{"formula": "niobium diphosphide", "sg": "C2/m, #12", "case": "neutral P monovacancy (V_P) (4-fold site), 36 atoms/cell", "xc": "DFT (PBE)", "remark": "doubtful", "total magnetic moment per cell [μ_B]": 0.001, "max. atomic spin moment m_s [μ_B]": 0.000}
{"formula": "MgNiO₂", "sg": "C2/m, #12", "case": "neutral O monovacancy (V_O) (next to 2 Mg and 4 Ni), 24 atoms/cell", "xc": "r²SCAN+rVV10", "remark": "doubtful: the moment doesn't fit the electron count, so bands are partly filled on this k-mesh", "total magnetic moment per cell [μ_B]": 10.12, "max. atomic spin moment m_s [μ_B]": 1.635}
{"formula": "HfSi₇C₈", "sg": "Pm, #6", "case": "neutral C monovacancy (V_C) (site 7 of 8), 32 atoms/cell", "xc": "r²SCAN+rVV10", "remark": "doubtful: the moment doesn't fit the electron count, so bands are partly filled on this k-mesh", "total magnetic moment per cell [μ_B]": 0.625, "max. atomic spin moment m_s [μ_B]": 0.034}
{"formula": "BeZnSe₂", "sg": "P3m1, #156", "case": "substitutional Br impurity at the Se site (Br_Se) (next to 3 Be and 1 Zn), on 1 of 18 sublattice sites", "xc": "HSE06 hybrid DFT", "remark": "doubtful", "total magnetic moment per cell [μ_B]": 1}
{"formula": "HfGeO4", "sg": "I41/a", "case": "neutral Ge vacancy, 24-atom cell", "xc": "DFT (PBEsol)", "total magnetic moment per cell [μ_B]": 4, "max. atomic spin moment m_s [μ_B]": 0.588}
{"formula": "ScBiFe2O6", "sg": "R3", "case": "neutral Sc-on-Fe antisite (3-fold site), 40-atom cell", "xc": "DFT (PBE)", "total magnetic moment per cell [μ_B]": 5, "max. atomic spin moment m_s [μ_B]": 3.795}
{"formula": "diamond cubic silicon", "case": "neutral lattice vacancy (V_Si), 54 atoms/cell", "xc": "WC", "remark": "doubtful", "total magnetic moment per cell [μ_B]": 0.238, "max. atomic spin moment m_s [μ_B]": 0.035}
{"formula": "tetragonal hafnium oxide", "case": "neutral Hf monovacancy (V_Hf), 48 atoms/cell", "xc": "DFT (PBE)", "total magnetic moment per cell [μ_B]": 4, "max. atomic spin moment m_s [μ_B]": 0.515}
{"formula": "ordered Hg₀.₄Zn₀.₆S₀.₄Se₀.₆", "sg": "Cm, #8", "case": "substitutional Ga impurity at the Hg site (Ga_Hg) (next to 3 S and 1 Se), on 1 of 6 sublattice sites", "xc": "DFT (PBEsol)", "remark": "doubtful: the moment doesn't fit the electron count, so bands are partly filled on this k-mesh", "total magnetic moment per cell [μ_B]": 0.536, "max. atomic spin moment m_s [μ_B]": 0.035}
{"formula": "cristobalite-type boron arsenate", "case": "neutral As monovacancy (V_As), 30 atoms/cell", "xc": "DFT (PBEsol)", "total magnetic moment per cell [μ_B]": 0.999, "max. atomic spin moment m_s [μ_B]": 0.191}
{"formula": "GeBi₂Se₄", "sg": "R3m, #160", "case": "substitutional Li impurity at the Ge site (Li_Ge), on 1 of 4 sublattice sites", "xc": "DFT-LDA", "remark": "doubtful", "total magnetic moment per cell [μ_B]": 0.001, "max. atomic spin moment m_s [μ_B]": 0.000}
{"formula": "alpha-quartz silica", "sg": "P3₁21, #152", "case": "substitutional H impurity at the O site (H_O), on 1 of 18 sublattice sites", "xc": "optB86b-vdW", "total magnetic moment per cell [μ_B]": 1, "max. atomic spin moment m_s [μ_B]": 0.273}
{"formula": "In₂Ga₄SeS₅", "case": "substitutional Zn impurity at the Ga site (Zn_Ga) (site 1 of 4) in a sheet, on 1 of 12 sublattice sites", "xc": "DFT (PBE)", "total magnetic moment per cell [μ_B]": 1, "max. atomic spin moment m_s [μ_B]": 0.087}
{"formula": "ordered W₀.₅Mo₀.₅O₃", "sg": "P4cc, #103", "case": "substitutional vanadium impurity at the W site, on 1 of 4 sublattice sites", "xc": "DFT (PBEsol)", "remark": "doubtful: the moment doesn't fit the electron count, so bands are partly filled on this k-mesh", "total magnetic moment per cell [μ_B]": 0.616, "max. atomic spin moment m_s [μ_B]": 0.091}
{"formula": "Ba₂LaSbO₆", "sg": "R3̄, #148", "case": "substitutional F impurity at the O site (F_O), on 1 of 24 sublattice sites", "xc": "DFT (PBE)", "remark": "doubtful", "total magnetic moment per cell [μ_B]": 0.111, "max. atomic spin moment m_s [μ_B]": 0.014}
{"formula": "Cd2TiSnO6", "sg": "R3", "case": "neutral Cd vacancy (site 1 of 2), 40-atom cell", "xc": "DFT (PBEsol)", "total magnetic moment per cell [μ_B]": 2, "max. atomic spin moment m_s [μ_B]": 0.153}